First-principles data

Calculations on Na3SnCl6 in R3 with r2SCAN+rVV10 yield a net magnetic moment of 0.00 μB/atom.

Calculations on MnCo2PtN in P4/mmm with r2SCAN yield a net magnetic moment of 1.47 μB/atom.

Calculations on Sc2MnIr3 in P63/mmc with r2SCAN yield a net magnetic moment of 0.00 μB/atom.

With r2SCAN+U, we obtain for MgMnTeO6 in P312 a net magnetic moment of 0.00 μB/atom.

With r2SCAN+rVV10, we obtain for Rb9O2 in P21/m a net magnetic moment of 0.03 μB/atom.

Calculations on Ba6P3O in Cmc21 with r2SCAN+rVV10 yield a net magnetic moment of 0.09 μB/atom.

Calculations on C4H10CuN2O4 in C2/m with r2SCAN+rVV10 yield a net magnetic moment of 0.00 μB/atom.

With r2SCAN, we obtain for FeCoGa2 in I4/mmm a net magnetic moment of 0.00 μB/atom.

With r2SCAN, we obtain for Ti2CoIn in C2/m a net magnetic moment of 0.00 μB/atom.

Calculations on RaFeAtO6 in P312 with r2SCAN+U yield a net magnetic moment of 0.00 μB/atom.

With r2SCAN+U, we obtain for SrCuMg(PO4)2 in P-1 a net magnetic moment of 0.00 μB/atom.

With r2SCAN, we obtain for Hf3Ti2Ir3 in P63/mcm a net magnetic moment of 0.00 μB/atom.

With r2SCAN, we obtain for NiRh2Pt9 in P4/mmm a net magnetic moment of 0.57 μB/atom.

With r2SCAN+U+rVV10, we obtain for SrIn2CrBr6 in P-1 a net magnetic moment of 0.40 μB/atom.

Calculations on Ba8Pd3Cu in R-3m with r2SCAN+rVV10 yield a net magnetic moment of 0.07 μB/atom.

Calculations on BaSr2 in Immm with r2SCAN yield a net magnetic moment of 0.00 μB/atom.

Calculations on La4CoBi2 in I4/mmm with r2SCAN+rVV10 yield a net magnetic moment of 0.04 μB/atom.

With r2SCAN, we obtain for FePa2S6 in P21/c a net magnetic moment of 0.00 μB/atom.

With r2SCAN, we obtain for Ni6GaAs in P4/mmm a net magnetic moment of 0.06 μB/atom.

Calculations on RbLiPuCl6 in P-31c with r2SCAN+rVV10 yield a net magnetic moment of 0.44 μB/atom.

Calculations on Li2Pb3NpS6 in C2/m with r2SCAN yield a net magnetic moment of 0.00 μB/atom.

With r2SCAN+rVV10, we obtain for Rb3Ce2AcTe6 in C2/m a net magnetic moment of 0.00 μB/atom.

Calculations on Na2Cu3O4 in C2/m with r2SCAN yield a net magnetic moment of 0.00 μB/atom.

With r2SCAN+rVV10, we obtain for NpICl3 in P21/m a net magnetic moment of 0.00 μB/atom.

With r2SCAN+rVV10, we obtain for Na2NpCl6 in P42/mnm a net magnetic moment of 0.33 μB/atom.

With r2SCAN, we obtain for Fe2Pd3Au3 in Pmmm a net magnetic moment of 0.00 μB/atom.

With r2SCAN+U+rVV10, we obtain for VTeF2 in P2/c a net magnetic moment of 0.00 μB/atom.

With r2SCAN, we obtain for BaOsF6 in R-3 a net magnetic moment of 0.25 μB/atom.

With r2SCAN, we obtain for Li2CeHfSe4 in P2/m a net magnetic moment of 0.15 μB/atom.

With r2SCAN, we obtain for Mn2Te3 in P63/mcm a net magnetic moment of 1.60 μB/atom.

With r2SCAN, we obtain for MnPt2Ga2 in Pmmn a net magnetic moment of 0.86 μB/atom.

Calculations on antiperovskite Fe3SnN with r2SCAN yield a net magnetic moment of 1.31 μB/atom.